Computed values

Sr₂Sn (space group Fm3̄m)
functional: r2SCAN+rVV10
ρ_calc: 3.86 g/cc
ΔE vs. competing phases: 32 meV atom⁻¹
atomization energy per atom: 3.19 eV atom⁻¹
experimental value: Sr2Sn (NiSiTi type, Pnma): density 4.29 g/cm³ (X-ray diffraction)

Ni₂Ir₂Be₃B (space group Cmmm)
functional: PBE
formation energy: -0.46 eV atom⁻¹